DFT results

crystal, symmetry, system, functional, "r²SCAN intraband plasma frequency with spin-orbit coupling correction, if any [eV]"
Hf2Zr2C3, C2/m, -, "the bands' velocities (r²SCAN, with PBEsol's spin-orbit correction)", 3.67
Au2 Ca1 Si2, "I4/mmm, tetragonal", -, "the bands' velocities (r²SCAN, with PBEsol's spin-orbit correction)", 5.53
C4 Ti3 W1, "Pm-3m, cubic", -, "the bands' velocities (r²SCAN, with PBEsol's spin-orbit correction)", 5.72
Bi2 Pd1 Zr6, "P-62m, hexagonal", -, "the bands' velocities (r²SCAN, with PBEsol's spin-orbit correction)", 3.14
PdPtTe3, R-3m, -, "the bands' velocities (r²SCAN, with PBEsol's spin-orbit correction)", 3.43
hexagonal tungsten monocarbide, "P-6m2, hexagonal", -, "the bands' velocities (r²SCAN, with PBEsol's spin-orbit correction)", 2.87
Hf5 Sc1, "P-62m, hexagonal", -, "the bands' velocities (r²SCAN, with PBEsol's spin-orbit correction)", 3.26
C3 Hf1 Ta2, "Immm, orthorhombic", -, "the bands' velocities (r²SCAN, with PBEsol's spin-orbit correction)", 6.77
D03 Ta3W, -, -, "the bands' velocities (r²SCAN, with PBEsol's spin-orbit correction)", 8.16
BiIn4Se3, I4/mmm, -, "the bands' velocities (r²SCAN, with PBEsol's spin-orbit correction)", 5.01
Co1 Hf2 In1, "C2/m, monoclinic", -, "the bands' velocities (r²SCAN, with PBEsol's spin-orbit correction)", 3.42
Ge1 Ir1 Y1, "Pnma, orthorhombic", -, "the bands' velocities (r²SCAN, with PBEsol's spin-orbit correction)", 2.50
Ta2Re, I4/mmm, -, "the bands' velocities (r²SCAN, with PBEsol's spin-orbit correction)", 5.51
Al4 Hf1 Ni2 Zn1, "I4/mmm, tetragonal", -, "the bands' velocities (r²SCAN, with PBEsol's spin-orbit correction)", 4.55
N2 Pb1 Sc3, "P6_3/mmc, hexagonal", -, "the bands' velocities (r²SCAN, with PBEsol's spin-orbit correction)", 3.49
Be1 Sc6 Te2, "P-62m, hexagonal", -, "the bands' velocities (r²SCAN, with PBEsol's spin-orbit correction)", 2.33
ZrW2, Fd-3m, -, "the bands' velocities (r²SCAN, with PBEsol's spin-orbit correction)", 4.49
Pt4 Rh5, "I4/mmm, tetragonal", -, "the bands' velocities (r²SCAN, with PBEsol's spin-orbit correction)", 5.86
Ba10 O3 Sb4, "I4/mmm, tetragonal", -, "the bands' velocities (r²SCAN, with PBEsol's spin-orbit correction)", 2.05
Hf6 Ni1 Sn2, "P-62m, hexagonal", -, "the bands' velocities (r²SCAN, with PBEsol's spin-orbit correction)", 4.05
Cu1 Hf5 Sb3, "P6_3/mcm, hexagonal", -, "the bands' velocities (r²SCAN, with PBEsol's spin-orbit correction)", 2.83
Ge1 La4 Te3, "I4/mmm, tetragonal", -, "the bands' velocities (r²SCAN, with PBEsol's spin-orbit correction)", 3.56
Bi1 C1 Ti3, "Cmcm, orthorhombic", -, "the bands' velocities (r²SCAN, with PBEsol's spin-orbit correction)", 2.89
Sb1 Se4 Te1, "P2/m, monoclinic", -, "the bands' velocities (r²SCAN, with PBEsol's spin-orbit correction)", 2.41
Ga3 La1 Pt1, "I4mm, tetragonal", -, "the bands' velocities (r²SCAN, with PBEsol's spin-orbit correction)", 4.53
Sc3 Th5, "P4/mmm, tetragonal", -, "the bands' velocities (r²SCAN, with PBEsol's spin-orbit correction)", 3.02
zirconium tin carbide MAX phase, "P6_3/mmc, hexagonal", -, "the bands' velocities (r²SCAN, with PBEsol's spin-orbit correction)", 4.86
Ag4 Au3, "Immm, orthorhombic", -, "the bands' velocities (r²SCAN, with PBEsol's spin-orbit correction)", 7.77
InHf4N3, P-6m2, spin-orbit: if heavy, "the bands' velocities (r²SCAN, with PBEsol's spin-orbit correction)", 2.00
Sb2 Te1 Y3, "P-3m1, trigonal", -, "the bands' velocities (r²SCAN, with PBEsol's spin-orbit correction)", 3.69
C1 Hf4 N3, "R-3m, rhombohedral", -, "the bands' velocities (r²SCAN, with PBEsol's spin-orbit correction)", 7.35
rock-salt SnAs, Fm-3m, -, "the bands' velocities (r²SCAN, with PBEsol's spin-orbit correction)", 8.77